## ordered ZnS0.75Te0.25 (I-42m, tetragonal)
MACE-MPA-0+D3(BJ) (machine-learned potential) results
E_f: -0.7 eV atom⁻¹

## Ti2ZnAl (I4/mmm, tetragonal)
PBEsol results
compression modulus: 120 GPa